First-principles data

Compound, Symmetry, Functional, Remark, Result
InGa2Sb3, Cc, r2SCAN+rVV10 and r2SCAN, signs depend on the cell's orientation, "piezoelectric polarisation per unit strain, e31 -0.12 C/m2; piezoelectric polarisation per unit strain, e32 -0.13 C/m2; piezoelectric polarisation per unit strain, e33 0.24 C/m2; piezoelectric polarisation per unit strain, e35 0.00 C/m2"
LaGaOSe2, "Pca21, No. 29", r²SCAN, signs depend on the cell's orientation, "piezoelectric polarisation per unit strain, e15 0.02 C/m2; piezoelectric polarisation per unit strain, e24 0.13 C/m2; piezoelectric polarisation per unit strain, e31 0.13 C/m2; piezoelectric polarisation per unit strain, e32 0.09 C/m2; piezoelectric polarisation per unit strain, e33 -0.08 C/m2"
6H-CdI2, "P3m1, No. 156", r2SCAN+rVV10 and r2SCAN, signs depend on the cell's orientation, "piezoelectric polarisation per unit strain, e15 0.02 C/m2; piezoelectric polarisation per unit strain, e22 0.00 C/m2; piezoelectric polarisation per unit strain, e31 0.00 C/m2; piezoelectric polarisation per unit strain, e33 0.01 C/m2"
La13Gd3O24, "C2, No. 5", r2SCAN and HSE06, signs depend on the cell's orientation, "piezoelectric polarisation per unit strain, e34 -0.05 C/m2; piezoelectric polarisation per unit strain, e36 -0.01 C/m2"
ZnMnGa4Se8, "C2, No. 5", r2SCAN+rVV10 and PBEsol+U, signs depend on the cell's orientation, "piezoelectric polarisation per unit strain, e34 -0.07 C/m2; piezoelectric polarisation per unit strain, e36 0.02 C/m2"
ZnIn2Se3S, "P1, No. 1", r2SCAN+rVV10 and r2SCAN, signs depend on the cell's orientation, "piezoelectric polarisation per unit strain, e11 0.01 C/m2; piezoelectric polarisation per unit strain, e12 0.01 C/m2; piezoelectric polarisation per unit strain, e13 0.01 C/m2; piezoelectric polarisation per unit strain, e14 0.19 C/m2; piezoelectric polarisation per unit strain, e15 0.04 C/m2; piezoelectric polarisation per unit strain, e16 0.01 C/m2"
AgAlSeS, "Cc, No. 9", r²SCAN, signs depend on the cell's orientation, "piezoelectric polarisation per unit strain, e31 -0.08 C/m2; piezoelectric polarisation per unit strain, e32 0.12 C/m2; piezoelectric polarisation per unit strain, e33 0.02 C/m2; piezoelectric polarisation per unit strain, e35 0.05 C/m2"
Cu2B2SeS3, "C2, No. 5", r²SCAN, signs depend on the cell's orientation, "piezoelectric polarisation per unit strain, e34 0.09 C/m2; piezoelectric polarisation per unit strain, e36 0.01 C/m2"
SrAg2SnSeS3, "P1, No. 1", r2SCAN+rVV10 and r2SCAN, signs depend on the cell's orientation, "piezoelectric polarisation per unit strain, e31 0.01 C/m2; piezoelectric polarisation per unit strain, e32 0.04 C/m2; piezoelectric polarisation per unit strain, e33 -0.27 C/m2; piezoelectric polarisation per unit strain, e34 0.02 C/m2; piezoelectric polarisation per unit strain, e35 0.09 C/m2; piezoelectric polarisation per unit strain, e36 0.14 C/m2"
YScSi2O7, "C2, No. 5", r²SCAN, signs depend on the cell's orientation, "piezoelectric polarisation per unit strain, e14 -0.33 C/m2; piezoelectric polarisation per unit strain, e16 -0.21 C/m2; piezoelectric polarisation per unit strain, e21 0.08 C/m2; piezoelectric polarisation per unit strain, e22 0.33 C/m2; piezoelectric polarisation per unit strain, e23 0.38 C/m2; piezoelectric polarisation per unit strain, e25 -0.14 C/m2"
Ag2AlBS4, "I-4, No. 82", r²SCAN, signs depend on the cell's orientation, "piezoelectric polarisation per unit strain, e14 0.38 C/m2; piezoelectric polarisation per unit strain, e15 -0.08 C/m2; piezoelectric polarisation per unit strain, e31 -0.14 C/m2; piezoelectric polarisation per unit strain, e36 0.04 C/m2"
Ge3(PO4)F3, "P1, No. 1", r²SCAN, signs depend on the cell's orientation, "piezoelectric polarisation per unit strain, e31 0.32 C/m2; piezoelectric polarisation per unit strain, e32 -0.19 C/m2; piezoelectric polarisation per unit strain, e33 0.21 C/m2; piezoelectric polarisation per unit strain, e34 0.07 C/m2; piezoelectric polarisation per unit strain, e35 -0.07 C/m2; piezoelectric polarisation per unit strain, e36 0.20 C/m2"
C6H5O3PSn, "Cc, No. 9", r2SCAN+rVV10 and r2SCAN, signs depend on the cell's orientation, "piezoelectric polarisation per unit strain, e31 -0.10 C/m2; piezoelectric polarisation per unit strain, e32 0.03 C/m2; piezoelectric polarisation per unit strain, e33 -0.19 C/m2; piezoelectric polarisation per unit strain, e35 0.02 C/m2"
BeS, "P63mc, No. 186", r²SCAN, signs depend on the cell's orientation, "piezoelectric polarisation per unit strain, e15 0.13 C/m2; piezoelectric polarisation per unit strain, e31 0.13 C/m2; piezoelectric polarisation per unit strain, e33 -0.27 C/m2"
defect chalcopyrite ZnAl2Se4, -, r²SCAN, signs depend on the cell's orientation, "piezoelectric polarisation per unit strain, e14 0.09 C/m2; piezoelectric polarisation per unit strain, e15 0.00 C/m2; piezoelectric polarisation per unit strain, e31 0.00 C/m2; piezoelectric polarisation per unit strain, e36 0.10 C/m2"
MnP4O12, P21, r2SCAN+U and HSE06, signs depend on the cell's orientation, "piezoelectric polarisation per unit strain, e14 0.00 C/m2; piezoelectric polarisation per unit strain, e16 0.04 C/m2; piezoelectric polarisation per unit strain, e21 -0.01 C/m2; piezoelectric polarisation per unit strain, e22 0.15 C/m2; piezoelectric polarisation per unit strain, e23 0.09 C/m2; piezoelectric polarisation per unit strain, e25 0.05 C/m2"
Sr5(BO3)3Cl, C2221, r²SCAN, signs depend on the cell's orientation, "piezoelectric polarisation per unit strain, e14 -0.05 C/m2; piezoelectric polarisation per unit strain, e25 -0.56 C/m2; piezoelectric polarisation per unit strain, e36 0.09 C/m2"
SrCaMgBi2, "Cmc21, No. 36", r2SCAN+rVV10 and r2SCAN, signs depend on the cell's orientation, "piezoelectric polarisation per unit strain, e15 0.08 C/m2; piezoelectric polarisation per unit strain, e24 0.18 C/m2; piezoelectric polarisation per unit strain, e31 -0.13 C/m2; piezoelectric polarisation per unit strain, e32 0.48 C/m2; piezoelectric polarisation per unit strain, e33 -0.35 C/m2"
CaMg2BiP, "P3m1, No. 156", r2SCAN+rVV10 and r2SCAN, signs depend on the cell's orientation, "piezoelectric polarisation per unit strain, e15 -0.10 C/m2; piezoelectric polarisation per unit strain, e22 0.09 C/m2; piezoelectric polarisation per unit strain, e31 -0.05 C/m2; piezoelectric polarisation per unit strain, e33 -0.01 C/m2"
Ca5TiN4F2, "Amm2, No. 38", r²SCAN, signs depend on the cell's orientation, "piezoelectric polarisation per unit strain, e15 0.65 C/m2; piezoelectric polarisation per unit strain, e24 -1.08 C/m2; piezoelectric polarisation per unit strain, e31 0.53 C/m2; piezoelectric polarisation per unit strain, e32 -0.50 C/m2; piezoelectric polarisation per unit strain, e33 -0.06 C/m2"
CdZnO2, Cmc21, r²SCAN, signs depend on the cell's orientation, "piezoelectric polarisation per unit strain, e15 0.77 C/m2; piezoelectric polarisation per unit strain, e24 -1.00 C/m2; piezoelectric polarisation per unit strain, e31 0.68 C/m2; piezoelectric polarisation per unit strain, e32 -0.75 C/m2; piezoelectric polarisation per unit strain, e33 0.14 C/m2"
Ba2MgBi2, "Cmc21, No. 36", r2SCAN+rVV10 and r2SCAN, signs depend on the cell's orientation, "piezoelectric polarisation per unit strain, e15 -0.05 C/m2; piezoelectric polarisation per unit strain, e24 -0.25 C/m2; piezoelectric polarisation per unit strain, e31 0.00 C/m2; piezoelectric polarisation per unit strain, e32 -0.35 C/m2; piezoelectric polarisation per unit strain, e33 0.48 C/m2"
MgTiRhGa, "F-43m, No. 216", r²SCAN, signs depend on the cell's orientation, "piezoelectric polarisation per unit strain, e14 -0.64 C/m2"
defect chalcopyrite CdAl2S4, "I-4, No. 82", r²SCAN, signs depend on the cell's orientation, "piezoelectric polarisation per unit strain, e14 0.25 C/m2; piezoelectric polarisation per unit strain, e15 -0.11 C/m2; piezoelectric polarisation per unit strain, e31 -0.07 C/m2; piezoelectric polarisation per unit strain, e36 0.26 C/m2"